Computed values

Q: What does r2SCAN ΔSCF give for a Ga atom (with a share of the trapped electrons; neighbours O at 1.86, 1.97 and 1.97 Å; nearest metal Ga at 2.62 Å; 1.56 Å from the defect) at an O vacancy (charge 0; the missing O was bonded to 3 Ga; nearest metals Ga at 1.6 Å, Ga at 1.7 Å, Ga at 1.8 Å, Ga at 3.2 Å and Ga at 3.4 Å) in amorphous form of Ga<sub>2</sub>O<sub>3</sub> (remark: not checked against measurements; a learned potential made the glass)?
A: The Ga 2p binding energy relative to the average for gallium in the defect-free film is -0.55 eV.

Task: estimate the r2SCAN-D4//ωB97X-D3(BJ) result for the gas-phase ion-pair formation e⁻ + Mn(EtCp)(OH) → Mn(EtCp)⁺ + OH⁻ + e⁻ (remark: not checked against measurements).
Answer: thermochemical reaction threshold ΔE(0 K) 9.08 eV

Q: What does r2SCAN with HSE06 band edges + a polaron self-interaction correction give for In-site Li (Li<sub>In</sub>) in Al<sub>3</sub>InP<sub>4</sub> (space group P-43m) (chemically ordered alloy, growth conditions giving the lowest formation energy, Δμ(Li) = -1.19 eV, Δμ(In) = -0.64 eV with respect to elemental Li and In) (remark: not checked against measurements)?
A: The formation energy in the -1 charge state with the Fermi level at the valence band maximum is 3.19 eV.

Q: What does PBEsol ΔSCF on r2SCAN+rVV10 geometries give for an N atom (in C6H14N; bonded to 2 C, and to 2 W of the surface) of the adsorbed product of the step SiH3(NiPr2) → SiH3* + NiPr2* on O(2×1)/W(110) with threefold-hollow adsorption at θ_O = 0.5 (adsorbed at a surface density of 0.88 × 10¹⁴ per cm²) (remark: its lab check passed, but had no case like this; the product may have lower forms)?
A: The N 1s BE (vs. E<sub>F</sub>, one-point calibration to experiment) is 398.18 eV.

Q: What does ωB97M-V//ωB97X-D3(BJ) give for the gas-phase dissociative electron attachment e⁻ + NbCl5(NHMe2) → NbCl4(NHMe2)⁻ + Cl (remark: not checked against measurements; far from the other functionals)?
A: The thermochemical reaction threshold ΔE(0 K) is 0.40 eV.

Q: What does ωB97X-D3(BJ) give for the reaction of Cu(iPr-amd) with O in the gas phase to form Cu(CH<sub>3</sub>CH(CH<sub>3</sub>)NC(CH<sub>2</sub>)NCH(CH<sub>3</sub>)CH<sub>3</sub>) + OH (iPr-amd: N,N'-diisopropylacetamidinate)?
A: The Hirshfeld atomic charge of copper in product 1 is 0.37 e, the r_O–H (new bond in product 2) is 0.98 Å, the Mayer bond order of the new O-H bond in the second product is 0.99 and the O Hirshfeld charge (product 2) is -0.17 e.

Task: estimate the DFT (r2SCAN) result for an O atom (bonded to 2 In and 2 Zn; 3.58 Å from the defect) at interstitial H (charge +1; as a hydroxyl; nearest metals In at 2.4 Å, Zn at 2.5 Å, Zn at 2.6 Å, In at 2.6 Å and In at 2.6 Å) in a-InGaZnO (In:Ga:Zn = 3:1:1) (remark: such values missed their lab check; a learned potential made the glass).
Answer: ¹⁷O NMR quadrupolar coupling parameter C_Q -1.70 MHz and EFG asymmetry parameter η 0.88

Q: What does PBEsol ΔSCF on r2SCAN+rVV10 geometries give for a surface Al atom (bonded to 3 N, and to C of the adsorbate; 0.1 Å above the adsorbate-free surface's top heavy atom) beside reacted AlEt3 (split into C4H10Al (on Al and N) and C2H5 (on Al)) on clean AlN(10-10) slab (adsorbed at a surface density of 1.08 × 10¹⁴ per cm²) (remark: its lab check passed, but had no case like this; other products may be lower)?
A: The aluminum 2p3/2 core-electron binding energy shift (ΔCEBE) from the same level in the substrate is -0.03 eV.

Task: estimate the HSE06 on r2SCAN geometries result for an O atom (bonded to 1 In and 2 Ga; 3.85 Å from the defect) at an O vacancy holding one H (charge +1; as H on metal; the missing O was bonded to 1 In and 2 Ga; nearest metals Ga at 1.8 Å, Ga at 2.0 Å, In at 2.6 Å, In at 3.3 Å and In at 3.3 Å) in amorphous In-Ga oxide (In:Ga = 2:1) (remark: such values missed their lab check; a learned potential made the glass).
Answer: ¹⁷O NMR quadrupolar coupling parameter C_Q 5.94 MHz

Task: estimate the RPBE on rescaled r2SCAN geometries result for a suspended (110)-oriented film, 1.21 nm in thickness, of Rh (space group Fm-3m) (thickness: 9 atomic layers, top-side adsorbate: ordered F at 9.8 atoms/nm², temperature: 300 K, transport direction: [001]) (remark: not checked against measurements; functionals differ widely on its moments).
Answer: ballistic conductance divided by width (G<sub>b</sub>/W) 17.2 G₀/nm, area-normalized ballistic conductance 1.08 ×10¹⁵ S/m², ballistic G/A as a fraction of the bulk value 0.466, conductivity relative to bulk at the same constant relaxation time 0.197 and ballistic conductance relative to the clean film along the same crystal direction 0.683

Task: estimate the PBE0-D3(BJ)/SMD//B3LYP-D4 with no outer waters and a literature proton hydration energy result for aqueous [Sn(C<sub>6</sub>H<sub>6</sub>O<sub>7</sub>)(OH)<sub>2</sub>(H<sub>2</sub>O)<sub>2</sub>] + 2 e⁻ ⇌ [Sn(C<sub>6</sub>H<sub>4</sub>O<sub>7</sub>)(H<sub>2</sub>O)]²⁻ + 3 H<sub>2</sub>O (ligand, in any protonation state: citrate) (remark: the same calculation in ωB97M-V/SMD missed its lab check; the method's mean absolute error on like measurements is 0.38 V).
Answer: standard-state reduction potential referenced to SHE 0.09 V

Q: What does r2SCAN+rVV10 give for a C atom (bonded to H, N and C; one of 2 alike) of intact adsorbed pyridine on bare amorphous Al<sub>2</sub>O<sub>3</sub> substrate (adsorbed at a surface density of 0.90 × 10¹⁴ per cm²) (remark: one small patch, and a learned potential made the glass; a bond of the surface opens)?
A: The C-H bond distance is 1.09 Å, the C-N bond distance is 1.35 Å, the bond distance R(C–C) is 1.38 Å and the height h above the top non-H atom of the adsorbate-free slab is 1.4 Å.